{"compound": "BaAg₄Sb₂", "space_group": "R3̄m", "method": "MACE-MPA-0 (machine-learned potential)", "remark": "without LO-TO splitting", "ω_max(Γ) [cm-1]": 123}
{"compound": "HfZr₄TaN₆", "space_group": "P3m1", "method": "PET-MAD-S 1.6 (machine-learned potential)", "G_VRH [GPa]": 172.9, "aggregate Young's modulus Y (VRH) [GPa]": 414.9, "C11 [GPa]": 474.2, "C12 [GPa]": 108.5, "C13 [GPa]": 97.93, "C33 [GPa]": 517.3}